{"formula": "gaseous MoMe5⁺", "case": "triplet, rearranged, cation of: pentamethylmolybdenum", "xc": "ωB97X-D3(BJ)", "shortest Mo–C interatomic distance [Å]": 2.049}
{"formula": "gaseous MoCpCl(CO)2⁻", "case": "doublet, anion of: dicarbonylchloro(cyclopentadienyl)molybdenum", "xc": "ωB97X-D3(BJ)", "minimum Mo–C distance between central atom and ligand [Å]": 1.925, "longest center-to-ligand Mo–C distance [Å]": 2.406, "R_Mo–Cl [Å]": 2.439, "∠C–Mo–C [degrees]": 78, "angle C-Mo-Cl [degrees]": 100, "angle between the Mo–C bond and the Mo–Cp centroid vector [degrees]": 125}
{"formula": "gaseous MoCp(CO)2(NO)⁻", "case": "doublet, anion of: dicarbonyl(cyclopentadienyl)(nitrosyl)molybdenum", "xc": "ωB97X-D3(BJ)", "minimum Mo–C distance between central atom and ligand [Å]": 1.929, "longest center-to-ligand Mo–C distance [Å]": 2.425, "R_Mo–N [Å]": 1.891, "∠C–Mo–C [degrees]": 80, "angle between the Mo–C bond and the Mo–Cp centroid vector [degrees]": 126, "angle C-Mo-N [degrees]": 95}
{"formula": "gaseous MoCp2(OMe)", "case": "name: bis(cyclopentadienyl)(methoxo)molybdenum", "xc": "ωB97X-D3(BJ)", "minimum Mo–C distance between central atom and ligand [Å]": 2.256, "longest center-to-ligand Mo–C distance [Å]": 2.346, "R_Mo–O [Å]": 1.977, "angle subtended at Mo by the centres of the cyclopentadienyl rings [degrees]": 144, "angle between the Mo–Cp centroid vector and the Mo–O bond [degrees]": 108}
{"formula": "gaseous MoCpH⁺", "case": "quartet, cation of: (cyclopentadienyl)hydridomolybdenum", "xc": "ωB97X-D3(BJ)", "minimum Mo–C distance between central atom and ligand [Å]": 2.240, "longest center-to-ligand Mo–C distance [Å]": 2.364, "distance between the central Mo atom and a coordinating H atom [Å]": 1.721, "angle between the Mo–Cp centroid vector and the Mo–H bond [degrees]": 123}
{"formula": "gaseous Mo(EtCp)(CO)", "case": "name: carbonyl(ethylcyclopentadienyl)molybdenum", "xc": "ωB97X-D3(BJ)", "minimum Mo–C distance between central atom and ligand [Å]": 1.932, "longest center-to-ligand Mo–C distance [Å]": 2.340, "C-Mo-EtCp angle [degrees]": 120}
{"formula": "gaseous Mo(CO)4(NMe3)⁻", "case": "doublet, anion of: tetracarbonyl(trimethylamine)molybdenum", "xc": "ωB97X-D3(BJ)", "minimum Mo–C distance between central atom and ligand [Å]": 1.920, "longest center-to-ligand Mo–C distance [Å]": 2.020, "R_Mo–N [Å]": 2.395, "smallest C–Mo–C valence angle [degrees]": 88, "largest angle subtended at Mo by two C atoms [degrees]": 165, "smallest C–Mo–N bond angle [degrees]": 91}
{"formula": "gaseous MoCp2Cl", "case": "name: chlorobis(cyclopentadienyl)molybdenum", "xc": "ωB97X-D3(BJ)", "minimum Mo–C distance between central atom and ligand [Å]": 2.250, "longest center-to-ligand Mo–C distance [Å]": 2.315, "R_Mo–Cl [Å]": 2.402, "angle between the Mo–Cl bond and the Mo–Cp centroid vector [degrees]": 108, "angle subtended at Mo by the centres of the cyclopentadienyl rings [degrees]": 144}
{"formula": "gaseous Mo(CO)4(PMe3)", "case": "name: tetracarbonyl(trimethylphosphine)molybdenum", "xc": "ωB97X-D3(BJ)", "minimum Mo–C distance between central atom and ligand [Å]": 1.920, "longest center-to-ligand Mo–C distance [Å]": 2.041, "R_Mo–P [Å]": 2.463, "smallest C–Mo–C valence angle [degrees]": 88, "largest angle subtended at Mo by two C atoms [degrees]": 177, "smallest C–Mo–P bond angle [degrees]": 89}
{"formula": "gaseous MoMe(CO)3⁻", "case": "singlet, anion of: tricarbonyl(methyl)molybdenum", "xc": "ωB97X-D3(BJ)", "minimum Mo–C distance between central atom and ligand [Å]": 1.907, "longest center-to-ligand Mo–C distance [Å]": 2.261, "smallest C–Mo–C valence angle [degrees]": 83, "largest angle subtended at Mo by two C atoms [degrees]": 130}
{"formula": "gaseous Mo(C6H6)(CO)2⁻", "case": "doublet, anion of: (benzene)dicarbonylmolybdenum", "xc": "ωB97X-D3(BJ)", "minimum Mo–C distance between central atom and ligand [Å]": 1.969, "longest center-to-ligand Mo–C distance [Å]": 2.289, "∠C–Mo–C [degrees]": 85, "C-Mo-C6H6 angle [degrees]": 133}
{"formula": "gaseous MoCp2Me", "case": "name: bis(cyclopentadienyl)(methyl)molybdenum", "xc": "ωB97X-D3(BJ)", "minimum Mo–C distance between central atom and ligand [Å]": 2.222, "longest center-to-ligand Mo–C distance [Å]": 2.339, "angle between the Mo–C bond and the Mo–Cp centroid vector [degrees]": 106, "angle subtended at Mo by the centres of the cyclopentadienyl rings [degrees]": 148}
{"formula": "gaseous MoCp(OMe)2⁻", "case": "triplet, anion of: (cyclopentadienyl)dimethoxomolybdenum", "xc": "ωB97X-D3(BJ)", "minimum Mo–C distance between central atom and ligand [Å]": 2.233, "longest center-to-ligand Mo–C distance [Å]": 2.326, "minimum Mo–O distance between central atom and ligand [Å]": 2.006, "longest center-to-ligand Mo–O distance [Å]": 2.011, "smallest Cp(centroid)–Mo–O angle [degrees]": 134, "max ∠(Cp–Mo–O) [degrees]": 138}
{"formula": "gaseous Mo(C4H6)(CO)⁺", "case": "doublet, cation of: (butadiene)(carbonyl)molybdenum", "xc": "ωB97X-D3(BJ)", "remark": "a ground state's spin is unsure", "minimum Mo–C distance between central atom and ligand [Å]": 1.978, "longest center-to-ligand Mo–C distance [Å]": 2.192, "C-Mo-C4H6 angle [degrees]": 95}
{"formula": "gaseous MoCp2(NH2)2⁺", "case": "doublet, rearranged, cation of: diamidobis(cyclopentadienyl)molybdenum", "xc": "ωB97X-D3(BJ)", "shortest Mo–C interatomic distance [Å]": 2.239, "shortest Mo–N interatomic distance [Å]": 2.011}